Relaxed structures from a DFT study of the aqueous cleavage of the Sn-O bond of Sn(OH)F2-OSn(OH)3 (a cluster model of SnO2) by acid hydrolysis with H3O⁺; 3 further explicit waters, hydrolysis

They can include metastable forms and fragments. Learned potentials proposed many of the starting structures.

The reactants' complex (2 F, 13 H, 9 O and 2 Sn atoms, charge +1, singlet), relaxed in B3LYP-D4 in a continuum of water:
26
pbc="F F F"
O -3.603 0.705 1.16
Sn -1.624 0.794 0.796
O -1.645 1.726 -0.997
O -1.249 -1.196 0.617
O 0.529 0.886 0.469
Sn 1.745 0.246 -1.056
O 0.404 -1.41 -1.349
F 3.018 1.724 -0.784
F 2.766 -0.457 -2.583
O 0.499 1.418 -2.323
O -1.156 1.785 2.451
O 1.029 -2.039 1.918
O 2.712 -0.977 0.368
H -4.078 0.238 0.454
H 0.371 1.091 -3.231
H -2.049 -1.743 0.684
H -0.329 -1.458 -0.642
H -2.525 1.752 -1.408
H -0.432 1.576 -1.898
H 1.075 -1.658 2.809
H -0.026 -1.446 -2.223
H -1.958 2.002 2.956
H 0.154 -1.758 1.552
H 1.01 1.294 1.209
H 3.313 -1.657 0.014
H 2.049 -1.441 1.038

The products' complex (2 F, 13 H, 9 O and 2 Sn atoms, charge +1, singlet), relaxed in B3LYP-D4 in a continuum of water:
26
pbc="F F F"
O -3.594 1.571 1.45
Sn -2.314 0.139 0.939
O -0.649 -0.17 2.04
O -2.036 -0.579 -0.932
O -1.218 1.838 0.115
Sn 1.946 -0.307 -1.09
O 1.639 -0.098 0.998
F 3.071 -1.877 -0.682
F 2.399 -0.43 -3.015
O 0.258 -1.56 -1.344
O -3.458 -1.363 1.656
O 0.887 1.385 -1.266
O 3.753 0.878 -0.725
H -4.344 1.193 1.94
H -0.687 -1.157 -1.171
H -2.686 -1.272 -1.138
H 0.676 -0.15 1.403
H -0.744 -0.939 2.627
H 0.296 -2.431 -0.91
H 3.678 1.823 -0.952
H 2.224 -0.638 1.556
H -3.046 -2.227 1.496
H 0.739 1.634 -2.193
H -0.999 2.538 0.751
H 4.582 0.56 -1.128
H -0.373 1.641 -0.425

The reactants' complex (2 F, 13 H, 9 O and 2 Sn atoms, charge +1, singlet), relaxed in B3LYP-D4 in a continuum of water:
26
pbc="F F F"
O -3.16 -0.566 1.534
Sn -1.211 -0.234 1.241
O -1.824 0.553 -0.661
O -0.888 -2.168 0.363
O 0.697 0.26 0.522
Sn 1.766 -0.189 -1.265
O 1.031 -2.089 -1.277
F 3.345 -0.555 -0.112
F 2.877 -0.366 -2.909
O 0.165 0.626 -2.213
O -0.356 -0.65 3
O 2.479 1.905 -1.076
O -1.41 1.891 1.852
H -3.32 -0.951 2.411
H 0.036 0.263 -3.105
H -0.11 -2.217 -0.329
H -1.678 -2.568 -0.04
H -2.602 0.115 -1.046
H -1.076 0.583 -1.382
H 2.076 2.526 -1.71
H 1.708 -2.761 -1.094
H -1.018 -0.737 3.704
H 3.442 2.037 -1.137
H 1.288 0.511 1.252
H -1.608 2.522 1.137
H -0.651 2.259 2.341
